| compound | symmetry | theory | result |
|---|---|---|---|
| BaSi₃ | P6₃/mmc | r2SCAN | ⟨q_Bader⟩(Ba) 1.25 e; ⟨q_Bader⟩(Si) -0.42 e |
| LaTc2C2 | Fddd | r2SCAN | ⟨q_Bader⟩(La) 1.44 e; ⟨q_Bader⟩(Tc) 0.54 e; ⟨q_Bader⟩(C) -1.25 e |
| Zr₂AgIn | I4/mmm | r2SCAN | ⟨q_Bader⟩(Zr) 1.04 e; ⟨q_Bader⟩(Ag) -1.18 e; ⟨q_Bader⟩(In) -0.90 e |
| La₃Al₂CrO₉ | P3̄m1 | r2SCAN+U | ⟨q_Bader⟩(La) 2.16 e; ⟨q_Bader⟩(Al) 2.60 e; ⟨q_Bader⟩(Cr) 1.86 e; ⟨q_Bader⟩(O) -1.50 e |
| Ni₈Ru | I4/mmm | r2SCAN | ⟨q_Bader⟩(Ni) 0.01 e; ⟨q_Bader⟩(Ru) -0.05 e |
| GdPtSn | Pnma | r2SCAN | ⟨q_Bader⟩(Gd) 1.62 e; ⟨q_Bader⟩(Pt) -1.69 e; ⟨q_Bader⟩(Sn) 0.07 e |
| ScRhCu₄ | F4̄3m | r2SCAN | ⟨q_Bader⟩(Sc) 1.64 e; ⟨q_Bader⟩(Rh) -0.76 e; ⟨q_Bader⟩(Cu) -0.22 e |
| antimony trichloride difluoride (SbCl₃F₂) | I4 | r2SCAN+rVV10 | ⟨q_Bader⟩(Sb) 2.79 e; ⟨q_Bader⟩(Cl) -0.45 e; ⟨q_Bader⟩(F) -0.71 e |
| Rb4OI2 | I4/mmm | r2SCAN+rVV10 | ⟨q_Bader⟩(Rb) 0.79 e; ⟨q_Bader⟩(O) -1.51 e; ⟨q_Bader⟩(I) -0.82 e |
| MnPd₇As₂ | I4/mmm | r2SCAN | ⟨q_Bader⟩(Mn) 0.97 e; ⟨q_Bader⟩(Pd) -0.19 e; ⟨q_Bader⟩(As) 0.16 e |
| C₁₀H₂₆Cl₂MgN₆O₈ | P1̄ | r2SCAN+rVV10 | ⟨q_Bader⟩(N) -1.32 e; ⟨q_Bader⟩(H) 0.39 e; ⟨q_Bader⟩(Mg) 1.78 e; ⟨q_Bader⟩(C) 0.77 e; ⟨q_Bader⟩(O) -1.29 e; ⟨q_Bader⟩(Cl) -0.76 e |
| CsHoZnTe₃ | Cmcm | r2SCAN+rVV10 | ⟨q_Bader⟩(Cs) 0.78 e; ⟨q_Bader⟩(Ho) 1.79 e; ⟨q_Bader⟩(Zn) 0.53 e; ⟨q_Bader⟩(Te) -1.04 e |
| NdNi₂Bi₂ | P4/nmm | r2SCAN | ⟨q_Bader⟩(Nd) 1.54 e; ⟨q_Bader⟩(Ni) -0.41 e; ⟨q_Bader⟩(Bi) -0.36 e |
| Na₃Ce₂CrS₆ | C2/m | r2SCAN | ⟨q_Bader⟩(Na) 0.86 e; ⟨q_Bader⟩(Ce) 1.86 e; ⟨q_Bader⟩(Cr) 1.44 e; ⟨q_Bader⟩(S) -1.29 e |
| Bi6US12 | R-3 | r2SCAN+rVV10 | ⟨q_Bader⟩(Bi) 1.45 e; ⟨q_Bader⟩(U) 2.19 e; ⟨q_Bader⟩(S) -0.91 e |
| TaNb₂Fe | I4/mmm | r2SCAN | ⟨q_Bader⟩(Ta) 0.25 e; ⟨q_Bader⟩(Nb) 0.25 e; ⟨q_Bader⟩(Fe) -0.75 e |
| Ti4NiRh3 | P4/mmm | r2SCAN | ⟨q_Bader⟩(Ti) 1.41 e; ⟨q_Bader⟩(Ni) -1.30 e; ⟨q_Bader⟩(Rh) -1.45 e |
| WRu₄Al₃ | I4/mmm | r2SCAN | ⟨q_Bader⟩(W) 0.90 e; ⟨q_Bader⟩(Ru) -1.76 e; ⟨q_Bader⟩(Al) 2.05 e |
| KSrScSi2O7 | P21/c | r2SCAN | ⟨q_Bader⟩(K) 0.85 e; ⟨q_Bader⟩(Sr) 1.66 e; ⟨q_Bader⟩(Sc) 2.18 e; ⟨q_Bader⟩(Si) 3.30 e; ⟨q_Bader⟩(O) -1.61 e |
| RbAg2AsCl8 | P-1 | r2SCAN+rVV10 | ⟨q_Bader⟩(Rb) 0.88 e; ⟨q_Bader⟩(Ag) 0.76 e; ⟨q_Bader⟩(As) 1.45 e; ⟨q_Bader⟩(Cl) -0.48 e |
| SrCa₂PdPt₈ | R3̄m | r2SCAN | ⟨q_Bader⟩(Sr) 1.45 e; ⟨q_Bader⟩(Ca) 1.43 e; ⟨q_Bader⟩(Pd) -0.34 e; ⟨q_Bader⟩(Pt) -0.50 e |
| Li6Ir2Ge | R-3m | r2SCAN | ⟨q_Bader⟩(Li) 0.84 e; ⟨q_Bader⟩(Ir) -2.00 e; ⟨q_Bader⟩(Ge) -1.05 e |
| La5YGa6 | Cmmm | r2SCAN | ⟨q_Bader⟩(La) 1.19 e; ⟨q_Bader⟩(Y) 1.50 e; ⟨q_Bader⟩(Ga) -1.24 e |
| Cu₅Au₂Zn₅ | C2/m | r2SCAN | ⟨q_Bader⟩(Cu) -0.02 e; ⟨q_Bader⟩(Au) -0.79 e; ⟨q_Bader⟩(Zn) 0.33 e |
| Tl₅NpS₄ | C2/m | r2SCAN+rVV10 | ⟨q_Bader⟩(Tl) 0.50 e; ⟨q_Bader⟩(Np) 1.89 e; ⟨q_Bader⟩(S) -1.09 e |
| CePdGa₃ | Cmcm | r2SCAN | ⟨q_Bader⟩(Ce) 1.50 e; ⟨q_Bader⟩(Pd) -0.93 e; ⟨q_Bader⟩(Ga) -0.19 e |
| KTlAgCl₄ | Cmcm | r2SCAN+rVV10 | ⟨q_Bader⟩(K) 0.88 e; ⟨q_Bader⟩(Tl) 0.79 e; ⟨q_Bader⟩(Ag) 0.83 e; ⟨q_Bader⟩(Cl) -0.62 e |
| Y₆Ru₅Cu | Immm | r2SCAN | ⟨q_Bader⟩(Y) 1.51 e; ⟨q_Bader⟩(Ru) -1.60 e; ⟨q_Bader⟩(Cu) -1.03 e |
| Y₈P₃Te₃S | R3̄m | r2SCAN+rVV10 | ⟨q_Bader⟩(Y) 1.61 e; ⟨q_Bader⟩(P) -2.22 e; ⟨q_Bader⟩(Te) -1.52 e; ⟨q_Bader⟩(S) -1.67 e |
| AgAsSe₂ | R3̄m | r2SCAN | ⟨q_Bader⟩(Ag) 0.40 e; ⟨q_Bader⟩(As) 0.62 e; ⟨q_Bader⟩(Se) -0.51 e |
| LaAm5N6 | C2/m | r2SCAN | ⟨q_Bader⟩(La) 1.73 e; ⟨q_Bader⟩(Am) 1.65 e; ⟨q_Bader⟩(N) -1.66 e |
| Y₃Fe₇Co₂ | R3̄m | r2SCAN | ⟨q_Bader⟩(Y) 1.50 e; ⟨q_Bader⟩(Fe) -0.48 e; ⟨q_Bader⟩(Co) -0.58 e |